First-principles data

anatase (TiO₂), Cu_Ti defect, charge -1, spin 1, about D2d symmetry, nucleus: Cu with 6 O at 1.96 to 1.99 Å, part of the defect and with the most spin; r2SCAN on HSE06 geometries (remark: not checked against measurements); ⁶³Cu quadrupole coupling constant C_Q: 7.90 MHz
sapphire (Al₂O₃), Cu_Al defect, charge -1, spin 1/2, about C1 symmetry, nucleus: Cu with 6 O at 1.92 to 2.16 Å, part of the defect and with the most spin; DD-PBE0 on HSE06 geometries (remark: not checked against measurements); ⁶³Cu quadrupole coupling constant C_Q: -161 MHz